Computed values

When a neutral vanadium-on-zirconium antisite defect (4-fold site) in S4Te2VZr2 (Cm) (27-site supercell) is calculated with PBEsol+DMFT, the largest lasting moment of a d shell in the paramagnet is 1.508 μB and the largest instantaneous moment of a d shell is 2.173 μB.
We ran PET-OMAD-S (machine-learned potential) on Ag substituting for W in WAlO4 (Cmmm) (1 in 4) and found that its substitution energy is 5.40 eV.